Simulation summary

At the r²SCAN level, Hf6Pb4B3 in P-3m1 shows a mass density of 12.20 g/cm3, a decomposition energy (negative if stable) of 73 meV per atom, a cohesive energy of 5.68 eV per atom and a density of states at the Fermi energy of 0.49 per eV per atom.

According to PBEsol, BaZnSi in P-6m2 has a mass density of 4.98 g/cm3, a decomposition energy (negative if stable) of -2 meV per atom and a density of states at the Fermi energy of 0.36 per eV per atom.

According to r2SCAN+U, Mg4Mo2O9 in P-3c1 (no spin) has a mass density of 4.58 g/cm3.

According to r²SCAN, IrNi<sub>4</sub>B<sub>3</sub> in I4/mcm has a mass density of 10.43 g/cm3, a decomposition energy (negative if stable) of 162 meV per atom, a cohesive energy of 5.66 eV per atom and a density of states at the Fermi energy of 0.53 per eV per atom.

According to r2SCAN+rVV10, pseudowollastonite-type strontium metasilicate has a mass density of 3.69 g/cm3, a decomposition energy (negative if stable) of -45 meV per atom and a cohesive energy of 6.37 eV per atom. Measurements on it find a density of 3.65 g/cm³ (monoclinic).

At the r2SCAN+U level, K2Ba(VO)2(P2O7)2 in Cm shows a mass density of 3.08 g/cm3 and a decomposition energy (negative if stable) of 41 meV per atom.

At the r2SCAN+rVV10 level, Pa<sub>3</sub>CsO<sub>2</sub>N<sub>4</sub> in C2/c shows a mass density of 8.50 g/cm3 and a cohesive energy of 6.98 eV per atom.

According to r²SCAN, ZrTaWC3 in C2/m has a mass density of 11.99 g/cm3, a decomposition energy (negative if stable) of 123 meV per atom, a cohesive energy of 7.94 eV per atom and a density of states at the Fermi energy of 0.26 per eV per atom.

According to r2SCANh, GdCe<sub>4</sub>Rb<sub>7</sub>S<sub>12</sub> in P2/m has a mass density of 3.92 g/cm3 and a decomposition energy (negative if stable) of 40 meV per atom.

At the r²SCAN level, AlPS in Pnma shows a mass density of 2.32 g/cm3, a decomposition energy (negative if stable) of 118 meV per atom and a cohesive energy of 4.05 eV per atom.

At the r²SCAN level, Ga<sub>3</sub>Hg<sub>2</sub>La in Cmcm shows a mass density of 9.50 g/cm3, a decomposition energy (negative if stable) of 67 meV per atom, a cohesive energy of 2.62 eV per atom and a density of states at the Fermi energy of 0.35 per eV per atom.

According to r²SCAN, SrLi<sub>3</sub>SiO<sub>3</sub>N in P-1 has a mass density of 3.35 g/cm3, a decomposition energy (negative if stable) of 58 meV per atom and a cohesive energy of 4.93 eV per atom.